{"compound": "gas-phase reaction GaH3(CO) → GaH3 + CO", "method": "PBE0-D3(BJ)", "initial-state Ga-C bond length for the ligand that is lost [Å]": 2.214, "sum of Wiberg-Mayer bond orders to the leaving ligand": 0.56, "relaxed force constant (1/compliance constant) of the scissile bond [N/m]": 43, "q_Bader(leaving ligand) in the reactant [e]": 0.01, "electronic dissociation energy with fragments kept at their geometries in the reactant [kJ/mol]": 49}
{"compound": "gas-phase reaction Ga(CH2tBu)Cl2 → GaCl2 + CH2tBu", "method": "PBE0-D3(BJ)", "initial-state Ga-C bond length for the ligand that is lost [Å]": 1.945, "sum of Wiberg-Mayer bond orders to the leaving ligand": 0.89, "relaxed force constant (1/compliance constant) of the scissile bond [N/m]": 233, "q_Bader(leaving ligand) in the reactant [e]": -0.26, "electronic dissociation energy with fragments kept at their geometries in the reactant [kJ/mol]": 340}